Formula, Space group, Theory, Remark, net magnetic moment μ [μB per atom]
cesium tin bromide (CsSnBr₃), I4/mcm, r2SCAN+rVV10, -, 0.00
Ruddlesden-Popper Sr₃Fe₂O₇, -, DFT (r2SCAN), the magnetic order is undecided, 0.00
Eu₂PtPCl, R3m, DFT (r2SCAN), -, 2.82
sodium hexafluorohafnate (Na₂HfF₆), P6̄2m, DFT (r2SCAN), -, 0.00
molybdenum dichloride dioxide (MoO₂Cl₂), Cmc2₁, r2SCAN+rVV10, -, 0.00
strontium metavanadate (SrV₂O₆), C2/m, DFT (r2SCAN), -, 0.00
Ac7CoN2, P-3m1, DFT (r2SCAN), -, 0.10
LiBeSb, P6₃mc, HSEsol, -, 0.00
Ba14Tm5TaO24, R-3, hybrid DFT (HSE06), 4f moments left out, 0.00
CsScO2, P63/mmc, hybrid DFT (HSE06), -, 0.00
CsTcO4, I41/a, DFT-PBE, -, 0.00
lithium thioantimonite (Li₃SbS₃), R3c, DFT-PBE, -, 0.00
KOs2In9, P6/mmm, DFT (r2SCAN), -, 0.00
AgCrS2, Fd-3m, DFT (r2SCAN), -, 0.75
SiS, Pnma, rev-vdW-DF2, -, 0.00
Y₈Rh₃Si₉, Pm, DFT (r2SCAN), -, 0.03
Rb2ScGaF6, Fm-3m, DFT (r2SCAN), -, 0.00
CsCl-type cesium auride, -, PBE0, -, 0.00
CdCr₂Se₃S, Imm2, DFT (r2SCAN), -, 0.86
B1 potassium chloride, -, DFT-PBE, -, 0.00
NaV₄O₅, Cm, r2SCAN+U, -, 0.00
perovskite potassium copper fluoride, I4/mcm, HSE06+D3, -, 0.00
KTlF₄, I4₁/amd, optB86b-vdW, -, 0.00
KAgNi₂F₆, Fm3̄m, r2SCAN+U, -, 0.00